Calculated properties

* gas-phase formation of SiF3SCH3 and HF from SiF4 and CH3SH by protonolysis: PW6B95-D3(BJ)//ωB97X-D3(BJ) (remark: the same calculation in ωB97M-V missed its lab check on activation energies) singlet TS enthalpy relative to isolated reactants (T = 298 K) 146.3 kJ/mol
* the gas-phase protolysis MoCl2F2 + HF → MoClF3 + HCl: CCSD(T)//ωB97X-D3(BJ) (remark: the same calculation in ωB97M-V missed its lab check on activation energies; its basis overbinds saddles with such heavy atoms, so the barrier is probably too low) H(TS) − H(separated reactants) at 298 K on the triplet (S = 1) surface 40.8 kJ/mol